Relaxed structures from a DFT study of these cases:
- an O vacancy with added H and F near the interface of amorphous SiO2 on amorphous InGaZnO4
- an O vacancy near the interface of amorphous SiO2 on amorphous InGaZnO4

They can include metastable forms and reference structures, such as a clean host or a free molecule. Learned potentials proposed many of the starting structures, and made any amorphous part.

A periodic cell (FGa20HIn20O149Si35Zn20), relaxed in r2SCAN:
246
Lattice="11 0 0 0 11 0 0 0 26.3236" pbc="T T T"
O 6.868 4.559 0.078
O 7.598 9.985 0.147
Si 9.292 10.095 0.084
O 4.696 10.311 0.111
O 9.727 0.576 0.387
O 6.679 1.914 0.393
O 1.534 7.503 0.52
Zn 8.824 2.171 0.613
O 4.596 3.802 0.556
Zn 0.459 5.809 0.553
Ga 6.255 0.175 0.704
O 2.137 2.526 0.705
O 2.038 10.435 0.811
In 5.393 5.825 0.973
O 9.565 6.068 0.99
O 6.649 7.486 1.171
O 9.979 9.08 1.175
In 8.646 7.589 1.925
Ga 0.916 8.776 1.883
Zn 2.999 3.907 1.968
O 9.049 3.338 2.121
In 1.903 1.045 2.186
O 1.09 4.794 2.17
O 6.07 10.82 2.474
O 4.309 5.446 2.719
Zn 4.628 9.414 2.668
Ga 10.692 3.696 2.829
O 2.709 8.496 2.817
O 5.983 2.921 3.136
O 10.954 7.537 3.084
O 0.419 2.071 3.237
O 0.715 10.275 3.159
O 3.526 10.965 3.302
O 3.124 2.551 3.406
Zn 7.857 2.641 3.435
O 8.151 8.582 3.67
Ga 5.584 4.576 3.824
Zn 3.663 7.045 3.758
Zn 7.475 10.36 3.798
O 7.043 5.702 3.939
Zn 0.84 5.981 3.873
In 5.067 1.245 3.976
O 8.556 0.953 4.127
Ga 2.261 9.886 4.129
O 5.135 8.277 4.238
O 10.38 4.633 4.458
In 10.639 0.696 4.593
In 9.972 8.278 4.779
Zn 6.848 7.465 4.877
O 2.424 6.2 4.959
Ga 2.57 2.229 5.154
O 6.255 10.936 5.244
O 1.715 0.588 5.364
In 8.444 5.025 5.435
O 7.342 3.254 5.5
O 4.796 4.635 5.488
O 2.603 9.073 5.699
O 10.117 10.044 5.748
O 4.26 1.876 5.853
O 8.646 7.035 5.89
Zn 5.087 9.379 5.91
O 0.22 7.216 6.133
In 7.978 1.307 6.238
O 10.143 1.978 6.225
O 1.889 3.614 6.184
Zn 10.927 3.769 6.266
Ga 3.163 5.003 6.296
Ga 1.948 7.583 6.548
Ga 5.703 3.594 6.758
O 6.256 7.988 6.892
In 2.064 10.561 7.25
O 9.578 4.878 7.312
O 6.21 1.904 7.466
O 3.009 6.4 7.466
Ga 10.016 6.771 7.494
O 4.292 10.166 7.49
Ga 4.598 0.994 7.611
O 6.698 4.961 7.669
Zn 9.981 10.038 7.678
O 7.959 10.75 7.741
O 4.056 3.938 7.933
Ga 7.496 8.926 7.862
O 2.837 1.313 8.145
O 1.72 8.715 8.248
Zn 10.492 1.803 8.251
O 9.231 8.315 8.253
O 0.362 0.098 8.409
O 8.612 2.276 8.367
Zn 5.785 6.648 8.414
Ga 2.509 3.036 8.574
Ga 7.972 4.005 8.683
O 0.681 3.352 8.764
O 0.357 6.334 8.802
Ga 7.086 1.203 9.121
In 2.346 6.978 9.428
O 5.218 0.647 9.505
O 4.422 7.6 9.518
Ga 10.79 4.796 9.564
O 6.853 8.874 9.59
In 4.816 9.597 9.671
O 6.677 3.119 9.834
Zn 4.958 4.097 9.879
O 8.969 4.865 9.984
Zn 1.11 9.691 9.989
O 3.252 3.008 10.337
O 6.236 5.879 10.439
O 3.433 5.569 10.644
O 7.815 0.476 10.664
In 8.54 9.4 10.757
O 3.034 10.213 10.823
O 10.476 10.253 10.855
O 1.526 8.04 11.126
In 3.579 1.169 11.188
O 0.489 4.958 11.3
Ga 7.911 5.867 11.32
Ga 4.801 6.681 11.349
O 9.736 2.329 11.44
O 9.187 7.29 11.351
Zn 2.299 4.235 11.532
In 7.616 2.359 11.637
Ga 10.71 0.815 11.811
O 1.375 1.59 12.069
O 5.549 2 12.063
O 4.816 8.403 12.14
Zn 10.12 3.933 12.323
In 0.192 6.918 12.29
O 7.783 4.302 12.455
O 7.57 9.384 12.63
H 7.27 6.593 12.815
In 2.779 8.882 12.773
O 4.649 5.646 13.108
O 10.042 0.036 13.431
O 3.652 1.044 13.392
O 2.234 6.796 13.397
Zn 8.424 7.755 13.353
Zn 8.026 0.023 13.538
O 2.48 4.14 13.478
Si 5.224 1.471 13.583
O 10.14 5.499 13.601
O 10.287 8.309 13.636
Ga 5.814 9.181 13.583
O 6.05 0.073 13.811
O 1.369 9.942 13.837
O 8.218 1.926 13.917
In 6.292 4.453 13.949
Si 3.183 5.574 13.905
In 1.921 2.103 14.006
Si 10.816 9.756 14.148
O 10.737 3.092 14.357
O 5.49 2.687 14.583
O 4.111 9.177 14.565
O 6.887 8.178 14.754
Si 9.276 2.434 14.995
Si 10.26 4.667 14.96
O 8.889 3.956 15.528
O 3.447 5.621 15.505
O 6.444 5.62 15.549
O 10.269 9.886 15.691
F 8.703 6.87 15.902
Si 7.1 7.017 15.86
O 2.05 2.091 15.984
O 0.207 5.314 16.053
Si 4.026 9.698 16.111
O 9.693 1.421 16.159
O 5.327 10.619 16.355
O 2.716 10.567 16.485
O 7.865 10.671 16.642
Si 9.468 10.882 16.667
O 4.545 3.749 16.998
Si 3.656 5.084 17.017
Si 2.453 1.049 17.125
O 4.147 8.481 17.167
Si 6.473 0.144 17.334
O 6.628 7.527 17.305
O 6.342 1.759 17.446
Si 0.658 5.337 17.61
O 2.184 4.814 17.673
Si 4.997 2.535 17.943
O 3.777 1.477 17.975
O 4.439 6.104 18.005
Si 5.167 7.538 17.994
O 1.268 0.996 18.218
O 0.591 6.866 18.162
O 9.999 10.685 18.167
O 10.634 4.422 18.468
O 6.321 10.532 18.827
Si 10.937 0.675 19.037
O 10.038 1.995 19.311
O 5.33 3.101 19.427
O 5.546 8.087 19.48
Si 1.085 7.319 19.633
O 2.536 8.048 19.589
Si 10.336 3.505 19.77
Si 5.715 9.626 20.008
O 0.066 8.352 20.361
O 4.184 9.969 20.442
O 0.328 10.984 20.428
O 3.099 4.036 20.455
O 1.228 5.979 20.52
O 0.646 3.45 20.708
Si 4.677 3.846 20.684
O 9.102 4.079 20.672
O 5.27 5.342 20.89
Si 3.224 8.747 20.894
Si 1.728 4.562 21.096
Si 0.509 9.635 21.274
O 6.599 9.806 21.336
O 3.948 7.585 21.771
O 2.035 9.405 21.759
O 4.919 2.986 22.03
Si 4.968 6.379 22.093
Si 8.78 3.944 22.255
O 7.505 2.992 22.498
O 6.404 6.986 22.464
O 10.678 9.792 22.623
O 1.871 4.76 22.687
O 8.818 8.018 22.86
Si 6.644 10.37 22.867
O 5.991 0.845 22.991
Si 6.069 2.446 23.021
O 10.116 3.42 22.997
O 8.465 5.388 22.972
Si 7.79 6.847 23.234
O 8.226 10.583 23.183
O 4.347 5.521 23.347
Si 9.346 9.454 23.417
Si 2.886 5.045 23.899
O 5.958 9.363 23.902
O 5.772 2.986 24.522
Si 10.524 3.432 24.569
O 0.688 2.338 24.814
O 2.93 3.662 24.751
O 2.35 6.324 24.757
O 7.538 6.878 24.847
O 9.691 9.408 24.988
O 2.943 0.905 25.123
O 2.814 9.079 25.083
O 10.87 4.92 25.167
O 9.084 3.171 25.315
Si 2.2 2.355 25.416
In 8.683 5.256 25.682
Si 2.741 7.571 25.721
In 6.168 8.434 25.67
Si 3.11 10.468 25.908
Si 5.916 3.25 26.111
O 4.291 7.285 26.212

A periodic cell (FGa20HIn20O149Si35Zn20, charge +2), relaxed in r2SCAN:
246
Lattice="11 0 0 0 11 0 0 0 26.3236" pbc="T T T"
O 6.893 4.547 0.009
Si 9.333 10.095 0.12
O 4.728 10.279 0.137
O 7.639 9.982 0.192
O 6.732 1.9 0.416
O 9.789 0.558 0.484
O 1.565 7.474 0.517
Zn 8.849 2.152 0.584
O 4.652 3.76 0.581
Zn 0.471 5.79 0.565
Ga 6.286 0.164 0.726
O 2.154 2.511 0.727
O 2.059 10.412 0.81
In 5.425 5.808 0.926
O 9.57 6.017 1.01
O 6.669 7.476 1.166
O 10.018 9.043 1.182
Zn 3.021 3.888 1.949
In 8.66 7.574 1.907
Ga 0.923 8.753 1.867
In 1.869 1.016 2.178
O 9.081 3.228 2.175
O 1.088 4.75 2.195
O 6.058 10.831 2.499
Zn 4.596 9.423 2.617
O 4.312 5.435 2.678
O 2.699 8.483 2.818
Ga 10.712 3.636 2.855
O 10.97 7.505 3.089
O 0.719 10.278 3.148
O 6.032 2.882 3.187
O 3.493 10.965 3.303
O 0.504 2.069 3.392
Zn 7.877 2.48 3.432
O 3.177 2.577 3.438
Zn 3.675 7.028 3.712
O 8.18 8.571 3.686
Ga 5.559 4.547 3.781
Zn 7.399 10.309 3.846
O 7.021 5.669 3.909
Zn 0.831 5.938 3.859
In 5.017 1.248 3.978
Ga 2.248 9.86 4.129
O 8.562 0.844 4.237
O 5.132 8.281 4.198
O 10.368 4.564 4.493
In 10.644 0.62 4.652
Zn 6.83 7.451 4.817
In 9.986 8.2 4.793
O 2.426 6.181 4.943
Ga 2.523 2.243 5.133
In 8.413 4.969 5.34
O 6.165 10.953 5.272
O 1.75 0.588 5.407
O 4.777 4.63 5.453
O 7.295 3.193 5.627
O 2.658 9.048 5.696
O 10.577 9.862 5.795
O 4.231 1.936 5.914
O 8.619 6.979 5.877
Zn 5.017 9.384 5.892
O 0.226 7.026 6.127
In 7.9 1.232 6.339
O 10.108 1.866 6.316
O 1.846 3.587 6.271
Zn 10.848 3.662 6.277
Ga 3.145 4.982 6.255
Ga 1.946 7.542 6.478
Ga 5.635 3.517 6.707
O 6.174 7.967 6.841
In 1.954 10.508 7.238
O 9.431 4.781 7.295
O 3.181 6.448 7.409
Ga 9.995 6.641 7.479
O 4.236 10.17 7.539
O 8.106 10.492 7.502
Ga 4.473 0.994 7.616
O 6.105 1.849 7.61
Zn 9.982 9.846 7.64
O 6.495 4.918 7.731
O 3.97 3.937 7.905
Ga 7.483 8.772 7.852
Zn 5.29 6.614 7.994
O 1.609 8.619 8.174
O 2.729 1.268 8.259
Zn 10.36 1.673 8.322
O 9.193 8.116 8.309
O 8.475 2.221 8.434
Ga 2.396 3.057 8.469
Ga 7.955 4.034 8.545
O 0.288 10.98 8.491
O 0.565 3.235 8.81
O 0.378 6.153 8.771
Ga 6.808 1.473 9.363
In 2.272 6.985 9.389
O 4.368 7.626 9.48
Ga 10.779 4.684 9.65
O 6.808 9.018 9.575
In 4.742 9.624 9.65
O 5.03 0.709 9.69
Zn 4.909 4.189 9.781
O 8.939 4.857 9.926
O 6.658 3.277 9.971
Zn 0.917 9.626 9.96
O 3.172 3.07 10.269
O 3.417 5.619 10.598
O 6.198 5.927 10.564
O 2.827 10.101 10.719
O 7.646 0.691 10.813
In 8.33 9.683 10.777
In 3.122 1.12 10.881
O 10.31 10.262 10.903
Ga 7.918 5.897 11.074
O 1.373 7.988 11.115
Ga 4.748 6.765 11.274
O 0.503 4.96 11.364
O 9.771 2.438 11.451
Zn 2.4 4.288 11.54
O 8.999 7.262 11.605
In 7.754 2.608 11.777
Ga 10.592 0.818 11.855
O 1.262 1.605 12.008
O 4.746 8.476 12.068
In 0.134 6.87 12.365
O 5.782 2.552 12.467
Zn 10.779 3.66 12.565
O 7.659 4.702 12.607
In 2.689 8.922 12.699
O 7.521 9.503 12.726
O 3.634 1.043 12.965
O 4.518 5.718 13.129
H 8.432 4.888 13.183
Zn 8.52 7.993 13.372
O 9.925 0.01 13.463
Si 5.089 1.492 13.544
O 2.409 4.162 13.481
O 2.118 6.852 13.461
Ga 5.763 9.211 13.499
O 5.965 0.137 13.708
Zn 7.933 0.202 13.734
O 10.001 5.499 13.701
O 10.375 8.326 13.74
O 1.359 10.104 13.77
In 5.744 4.168 13.935
Si 3.063 5.618 13.943
In 1.975 1.977 14.011
O 8.254 2.118 14.014
O 10.899 2.726 14.205
Si 10.834 9.829 14.189
O 6.863 7.751 14.425
O 4.143 9.168 14.524
O 4.896 2.473 14.794
Si 9.501 2.493 15.005
Si 9.872 5.305 15.281
O 6.584 5.223 15.411
O 3.449 5.605 15.522
Si 6.944 6.714 15.65
O 9.126 3.957 15.665
F 8.737 6.538 15.784
O 10.38 9.94 15.75
O 2.089 2.033 15.987
O 0.144 5.66 16.14
Si 4.084 9.679 16.089
O 9.772 1.469 16.207
O 5.427 10.543 16.304
O 2.78 10.543 16.448
O 7.924 10.723 16.498
Si 9.53 10.944 16.693
Si 2.489 1.004 17.139
O 4.495 3.751 17.065
Si 3.604 5.073 17.061
O 6.58 7.341 17.052
O 4.188 8.445 17.116
Si 6.542 0.16 17.276
O 6.343 1.763 17.385
O 2.117 4.854 17.666
Si 0.634 5.481 17.69
Si 5.2 7.498 17.936
O 3.81 1.426 17.993
Si 5.006 2.513 17.957
O 4.421 6.099 18.016
O 1.293 0.891 18.213
O 9.953 10.725 18.22
O 0.636 6.987 18.273
O 10.586 4.548 18.488
O 6.486 10.532 18.763
Si 10.951 0.696 19.067
O 10.105 2.062 19.261
O 5.747 8.082 19.339
O 5.387 3.076 19.429
O 2.639 8.1 19.625
Si 1.188 7.386 19.736
Si 10.354 3.565 19.769
Si 5.881 9.608 19.941
O 3.148 4.011 20.414
O 4.354 9.964 20.355
O 0.316 0.045 20.485
O 0.19 8.409 20.486
O 1.352 6.016 20.564
O 0.682 3.507 20.672
Si 4.726 3.843 20.679
O 9.125 4.1 20.694
O 5.292 5.354 20.876
Si 3.352 8.821 20.902
Si 1.803 4.564 21.093
Si 0.627 9.725 21.349
O 6.742 9.757 21.285
O 2.193 9.566 21.74
O 4.075 7.649 21.77
O 4.963 3 22.033
Si 5.042 6.393 22.094
Si 8.833 3.958 22.284
O 6.502 6.961 22.442
O 7.543 3.033 22.536
O 1.957 4.701 22.686
O 10.834 9.818 22.727
Si 6.76 10.364 22.811
O 6.078 0.828 22.88
O 8.917 8.04 22.869
Si 6.114 2.426 23.006
O 10.174 3.41 22.999
O 8.563 5.404 23.027
O 8.339 10.606 23.128
Si 7.878 6.875 23.24
O 4.405 5.544 23.348
Si 9.446 9.479 23.431
Si 2.95 5.039 23.901
O 6.08 9.377 23.873
O 5.782 2.887 24.528
Si 10.581 3.422 24.572
O 2.385 6.323 24.732
O 0.747 2.33 24.817
O 2.986 3.674 24.791
O 7.601 6.913 24.85
O 9.72 9.439 25.015
O 2.845 9.071 25.081
O 3.001 0.904 25.152
O 10.918 4.911 25.174
O 9.14 3.158 25.316
Si 2.253 2.354 25.429
In 8.725 5.254 25.645
Si 2.769 7.558 25.709
In 6.213 8.441 25.652
Si 3.142 10.454 25.914
Si 5.955 3.216 26.099
O 4.325 7.279 26.197

A periodic cell (FGa20HIn20O149Si35Zn20, charge +2), relaxed in r2SCAN:
246
Lattice="11 0 0 0 11 0 0 0 26.3236" pbc="T T T"
O 6.894 4.566 0.001
Si 9.34 10.108 0.122
O 4.756 10.299 0.082
O 7.647 9.996 0.187
O 6.739 1.914 0.422
O 9.795 0.571 0.494
O 1.565 7.487 0.518
Zn 8.853 2.165 0.598
O 4.658 3.774 0.586
Zn 0.472 5.796 0.574
Ga 6.291 0.177 0.724
O 2.166 2.524 0.728
O 2.098 10.434 0.813
In 5.423 5.824 0.928
O 9.569 6.026 1.01
O 6.67 7.49 1.156
O 10.02 9.049 1.181
In 8.657 7.583 1.904
Ga 0.922 8.747 1.881
Zn 3.021 3.897 1.957
In 1.883 1.023 2.18
O 9.075 3.23 2.193
O 1.081 4.752 2.202
O 6.049 10.819 2.49
Zn 4.601 9.416 2.647
O 4.311 5.439 2.681
O 2.706 8.482 2.824
Ga 10.709 3.634 2.869
O 10.97 7.507 3.098
O 0.724 10.276 3.145
O 6.021 2.877 3.179
O 3.498 10.962 3.323
O 0.51 2.067 3.396
O 3.173 2.574 3.441
Zn 7.871 2.495 3.464
Zn 3.669 7.023 3.724
O 8.176 8.562 3.687
Ga 5.555 4.541 3.781
Zn 7.404 10.305 3.829
O 7.015 5.66 3.924
Zn 0.817 5.932 3.872
In 5.021 1.246 3.989
Ga 2.247 9.858 4.137
O 8.562 0.835 4.23
O 5.132 8.268 4.223
O 10.364 4.558 4.506
In 10.64 0.613 4.645
Zn 6.836 7.444 4.832
In 9.977 8.191 4.803
O 2.42 6.168 4.945
Ga 2.514 2.228 5.133
O 6.176 10.941 5.265
O 1.739 0.574 5.414
In 8.399 4.956 5.367
O 4.772 4.608 5.457
O 7.299 3.162 5.602
O 2.63 9.035 5.701
O 10.524 9.867 5.804
O 4.217 1.921 5.92
O 8.612 6.968 5.883
Zn 5.038 9.382 5.906
O 0.216 7.019 6.135
In 7.903 1.205 6.335
O 10.11 1.85 6.318
O 1.846 3.571 6.282
Zn 10.843 3.651 6.289
Ga 3.14 4.963 6.25
Ga 1.938 7.525 6.486
Ga 5.637 3.495 6.711
O 6.179 7.969 6.874
In 1.941 10.494 7.245
O 9.434 4.767 7.306
O 3.168 6.418 7.411
Ga 9.985 6.631 7.489
O 4.218 10.169 7.525
Ga 4.46 0.996 7.631
O 6.11 1.819 7.587
O 8.054 10.497 7.574
O 6.532 4.906 7.678
Zn 9.939 9.852 7.651
O 3.989 3.921 7.928
Ga 7.471 8.757 7.923
Zn 5.308 6.554 7.959
O 1.614 8.601 8.182
O 2.711 1.262 8.277
Zn 10.366 1.663 8.328
O 9.192 8.109 8.317
O 8.483 2.189 8.43
Ga 2.395 3.059 8.471
O 0.272 10.957 8.503
Ga 7.949 4.008 8.563
O 0.562 3.225 8.805
O 0.376 6.136 8.774
Ga 6.837 1.404 9.329
In 2.265 6.959 9.386
O 4.376 7.608 9.426
Ga 10.767 4.667 9.65
In 4.717 9.621 9.617
O 5.013 0.702 9.667
O 6.788 8.983 9.651
O 6.657 3.222 9.916
Zn 4.905 4.114 9.866
O 8.935 4.824 9.937
Zn 0.865 9.613 9.952
O 3.139 3.089 10.289
O 6.201 5.859 10.564
O 3.397 5.661 10.691
O 2.807 10.087 10.702
O 7.588 0.61 10.833
In 3.074 1.117 10.871
In 8.293 9.607 10.907
O 10.265 10.223 10.941
O 1.328 7.978 11.091
Ga 7.897 5.715 11.218
Ga 4.79 6.808 11.163
O 0.46 4.934 11.379
O 9.705 2.383 11.457
Zn 2.334 4.301 11.564
O 8.922 7.206 11.618
In 7.679 2.548 11.769
Ga 10.552 0.797 11.885
O 1.237 1.532 11.986
O 4.725 8.518 11.982
O 5.653 2.596 12.338
In 0.128 6.867 12.356
Zn 10.397 3.797 12.563
O 7.722 4.526 12.644
In 2.638 8.893 12.639
O 3.571 1.074 12.985
O 7.468 9.387 12.964
O 4.744 5.832 13.305
Ga 5.632 9.438 13.332
O 2.233 6.848 13.408
Zn 8.448 7.799 13.399
O 5.958 0.249 13.545
Si 5.029 1.585 13.475
O 2.588 4.195 13.485
O 9.873 10.965 13.491
O 10.15 5.514 13.713
O 10.289 8.27 13.76
O 1.307 9.997 13.757
In 6.028 4.114 13.915
H 5.881 6.73 13.892
Zn 7.908 0.165 13.953
In 1.919 2.083 13.958
Si 3.199 5.655 13.969
O 8.21 2.085 14.109
O 10.856 2.744 14.129
Si 10.784 9.768 14.191
O 6.697 7.186 14.354
O 4.177 9.183 14.477
O 4.997 2.514 14.767
Si 9.511 2.481 15.01
Si 9.965 5.269 15.261
O 3.441 5.685 15.574
O 9.198 3.95 15.688
O 6.569 4.927 15.718
F 8.719 6.482 15.744
Si 6.983 6.412 15.799
O 10.371 9.896 15.768
O 2.094 2.016 15.938
Si 4.128 9.697 16.046
O 9.864 1.459 16.197
O 0.162 5.709 16.176
O 5.463 10.589 16.213
O 2.808 10.525 16.413
O 7.939 10.793 16.421
Si 9.559 10.949 16.686
O 6.647 7.313 17.043
Si 2.489 0.989 17.092
O 4.411 3.743 17.09
Si 3.599 5.109 17.088
O 4.285 8.468 17.072
Si 6.549 0.203 17.228
O 6.331 1.796 17.374
O 2.119 4.925 17.723
Si 0.629 5.529 17.729
Si 5.255 7.509 17.925
O 3.807 1.397 17.964
Si 4.977 2.516 17.953
O 4.469 6.118 18.023
O 1.282 0.855 18.156
O 9.924 10.738 18.228
O 0.602 7.035 18.305
O 10.582 4.58 18.506
O 6.503 10.533 18.695
Si 10.96 0.702 19.05
O 10.135 2.08 19.243
O 5.804 8.101 19.319
O 5.367 3.064 19.428
O 2.644 8.128 19.614
Si 10.36 3.579 19.774
Si 1.193 7.417 19.756
Si 5.913 9.635 19.907
O 4.382 9.977 20.313
O 3.151 4.027 20.423
O 0.34 0.066 20.471
O 0.207 8.435 20.523
O 1.369 6.041 20.569
O 0.685 3.532 20.679
Si 4.728 3.848 20.681
O 9.123 4.095 20.698
O 5.305 5.357 20.869
Si 3.376 8.847 20.883
Si 1.809 4.586 21.1
O 6.772 9.806 21.248
Si 0.656 9.762 21.36
O 4.103 7.671 21.74
O 2.23 9.606 21.729
O 4.966 3.01 22.037
Si 5.06 6.408 22.08
Si 8.839 3.974 22.291
O 6.524 6.97 22.42
O 7.543 3.059 22.55
O 1.96 4.722 22.692
O 10.865 9.858 22.738
Si 6.787 10.384 22.79
O 6.093 0.842 22.878
O 8.939 8.066 22.864
Si 6.118 2.44 23.013
O 10.177 3.421 23.006
O 8.583 5.428 23.021
O 8.365 10.632 23.105
Si 7.895 6.9 23.232
O 4.41 5.571 23.336
Si 9.469 9.505 23.427
O 6.12 9.373 23.838
Si 2.959 5.062 23.902
O 5.779 2.892 24.535
Si 10.587 3.438 24.579
O 2.392 6.345 24.729
O 0.757 2.352 24.819
O 2.997 3.698 24.792
O 7.609 6.935 24.84
O 9.73 9.464 25.012
O 3.009 0.926 25.14
O 2.845 9.09 25.077
O 10.922 4.93 25.175
O 9.149 3.172 25.328
Si 2.264 2.375 25.429
In 8.726 5.272 25.641
In 6.214 8.465 25.641
Si 2.771 7.579 25.711
Si 3.158 10.476 25.901
Si 5.96 3.229 26.104
O 4.326 7.3 26.197

A periodic cell (FGa20HIn20O149Si35Zn20, charge +2), relaxed in r2SCAN:
246
Lattice="11 0 0 0 11 0 0 0 26.3236" pbc="T T T"
Si 9.345 10.063 0.107
O 4.781 10.237 0.085
O 7.652 9.942 0.211
O 9.813 0.511 0.517
O 6.778 1.864 0.49
O 1.592 7.443 0.523
O 4.691 3.693 0.626
Zn 0.485 5.766 0.585
Ga 6.304 0.124 0.746
Zn 8.876 2.102 0.656
O 2.19 2.479 0.766
O 2.113 10.386 0.829
In 5.439 5.755 0.901
O 9.578 5.973 1.032
O 6.678 7.423 1.148
O 10.049 8.982 1.126
In 8.662 7.552 1.89
Ga 0.935 8.725 1.871
Zn 3.027 3.873 1.979
In 1.866 0.986 2.197
O 9.077 3.222 2.212
O 1.095 4.731 2.215
O 6.024 10.804 2.511
O 4.308 5.427 2.665
Zn 4.58 9.409 2.667
O 2.695 8.469 2.841
Ga 10.716 3.627 2.878
O 10.972 7.493 3.092
O 6.012 2.878 3.206
O 0.71 10.259 3.152
O 3.475 10.954 3.348
O 0.504 2.054 3.409
Zn 7.857 2.498 3.469
O 3.165 2.57 3.469
O 8.183 8.582 3.648
Zn 3.675 7.008 3.723
Ga 5.551 4.552 3.783
Zn 7.392 10.311 3.841
O 7.011 5.674 3.891
Zn 0.824 5.93 3.873
In 4.994 1.253 4.002
O 8.549 0.844 4.238
O 5.121 8.27 4.234
Ga 2.225 9.841 4.155
O 10.376 4.559 4.508
In 10.625 0.619 4.67
Zn 6.841 7.472 4.805
In 9.974 8.198 4.785
O 2.415 6.178 4.954
Ga 2.488 2.236 5.152
In 8.413 4.987 5.319
O 6.165 10.963 5.274
O 1.717 0.583 5.441
O 4.769 4.65 5.459
O 7.297 3.208 5.617
O 2.645 9.048 5.724
O 8.594 6.996 5.847
O 10.523 9.864 5.799
O 4.194 1.949 5.933
Zn 5.012 9.417 5.917
O 0.209 7.035 6.141
In 7.88 1.232 6.335
O 10.071 1.864 6.337
O 1.82 3.586 6.3
Zn 10.815 3.662 6.316
Ga 3.127 4.976 6.257
Ga 1.925 7.547 6.509
Ga 5.638 3.542 6.71
O 6.186 8.029 6.848
O 9.409 4.809 7.268
In 1.949 10.518 7.276
O 3.166 6.438 7.421
Ga 9.995 6.643 7.504
O 4.208 10.234 7.547
O 6.102 1.867 7.58
O 8.082 10.534 7.571
Ga 4.431 1.065 7.653
O 6.486 4.958 7.709
Zn 9.96 9.847 7.651
O 3.958 3.948 7.912
Zn 5.256 6.625 7.853
Ga 7.462 8.808 7.923
O 1.594 8.623 8.19
O 2.678 1.318 8.308
Zn 10.321 1.674 8.348
O 9.175 8.117 8.312
O 8.451 2.284 8.473
Ga 2.34 3.117 8.461
Ga 7.948 4.101 8.541
O 0.262 10.983 8.5
O 0.506 3.254 8.809
O 0.411 6.142 8.777
Ga 6.803 1.5 9.327
O 4.383 7.715 9.339
In 2.267 7.021 9.423
O 4.979 0.817 9.668
Ga 10.795 4.704 9.715
O 6.792 9.059 9.651
In 4.723 9.734 9.664
Zn 4.821 4.222 9.835
O 8.952 4.95 9.866
O 6.553 3.309 9.961
Zn 0.883 9.687 10.023
O 3.066 3.211 10.285
O 3.515 5.75 10.733
O 6.302 5.98 10.655
O 2.8 10.173 10.704
O 7.548 0.711 10.819
In 2.997 1.216 10.833
In 8.339 9.706 10.874
O 10.292 10.375 10.944
Ga 4.888 6.994 11.012
Ga 8.037 5.965 11.123
O 1.379 8.023 11.142
O 0.448 4.99 11.441
O 9.607 2.481 11.579
Zn 2.357 4.433 11.627
In 7.565 2.667 11.737
O 9.038 7.38 11.657
Ga 10.54 0.937 11.914
O 4.738 8.594 11.944
O 1.214 1.678 11.99
O 8.113 4.63 12.469
In 0.146 6.939 12.456
Zn 10.259 3.949 12.687
In 2.682 8.953 12.711
O 7.629 9.551 12.841
O 3.589 1.285 12.881
O 5.92 2.707 12.946
H 7.636 4.867 13.307
Ga 5.788 9.24 13.389
O 5.915 0.142 13.541
O 9.909 0.133 13.532
O 2.583 4.29 13.543
O 2.111 6.923 13.549
Zn 8.508 7.931 13.549
Si 5.021 1.498 13.58
O 1.343 10.167 13.728
Zn 7.915 0.243 13.797
O 10.19 5.605 13.845
O 10.351 8.427 13.769
In 1.903 2.185 13.964
O 4.573 6.149 13.95
O 6.656 7.64 14.074
O 10.798 2.773 14.191
Si 3.004 5.732 14.221
Si 10.829 9.918 14.194
O 4.143 9.255 14.44
O 8.148 2.075 14.517
O 6.827 5.091 14.745
Si 5.918 6.418 14.855
O 4.778 2.033 15.08
Si 9.581 2.552 15.219
In 6.441 3.189 15.225
Si 9.875 5.432 15.408
O 9.116 4.028 15.765
O 3.005 5.602 15.832
F 8.934 6.643 15.839
O 10.435 10.03 15.775
O 1.994 2.187 15.966
Si 4.042 9.752 16.004
O 0.222 5.44 16.26
O 5.477 10.463 16.319
O 2.8 10.719 16.29
O 9.925 1.542 16.417
O 5.802 6.852 16.407
O 7.976 10.843 16.519
Si 9.599 10.986 16.761
O 3.924 8.514 17.029
Si 2.427 1.109 17.057
O 4.581 3.872 17.123
Si 6.558 0.19 17.248
O 6.314 1.854 17.278
Si 3.423 5.04 17.278
Si 4.955 7.449 17.67
Si 0.576 5.283 17.821
O 3.746 1.505 17.953
Si 4.955 2.538 17.997
O 2.038 4.575 17.974
O 1.268 0.899 18.161
O 4.113 6.174 18.204
O 9.98 10.645 18.278
O 0.589 6.803 18.376
O 10.466 4.405 18.591
O 5.866 8.139 18.842
O 6.477 10.702 18.775
Si 0 0.615 19.107
O 10.097 1.922 19.416
O 5.383 2.975 19.478
O 2.593 8.009 19.616
Si 5.897 9.529 19.747
Si 1.168 7.27 19.799
Si 10.318 3.44 19.884
O 4.361 9.811 20.177
O 3.169 3.924 20.508
O 0.483 10.939 20.473
O 0.199 8.317 20.553
O 0.681 3.432 20.734
O 1.384 5.947 20.687
Si 4.744 3.743 20.754
O 9.087 3.971 20.803
Si 3.388 8.709 20.841
O 5.365 5.23 20.9
O 6.704 9.566 21.145
Si 1.809 4.474 21.166
Si 0.712 9.629 21.376
O 4.191 7.561 21.661
O 2.282 9.444 21.759
O 4.984 2.891 22.092
Si 5.107 6.302 22.088
Si 8.832 3.846 22.395
O 6.571 6.843 22.448
O 7.551 2.92 22.675
O 10.909 9.761 22.746
Si 6.786 10.211 22.666
O 6.101 0.68 22.767
O 1.957 4.58 22.761
O 9.004 7.928 22.873
O 8.374 10.479 22.909
Si 6.12 2.261 23.049
O 10.195 3.31 23.069
O 8.585 5.301 23.134
O 4.412 5.495 23.337
Si 7.931 6.803 23.276
Si 9.483 9.41 23.374
O 6.169 9.25 23.79
Si 2.967 4.999 23.931
O 5.744 2.635 24.586
Si 10.625 3.368 24.634
O 2.4 6.308 24.716
O 0.802 2.289 24.86
O 3.037 3.663 24.862
O 7.649 6.896 24.878
O 9.675 9.47 24.966
O 2.861 9.047 25.085
O 3.047 0.883 25.174
O 10.957 4.869 25.204
O 9.195 3.106 25.395
Si 2.304 2.328 25.47
In 6.232 8.414 25.634
In 8.747 5.201 25.666
Si 2.787 7.531 25.707
Si 3.178 10.425 25.919
Si 5.967 3.129 26.113
O 6.87 4.498 26.215
O 4.344 7.239 26.177
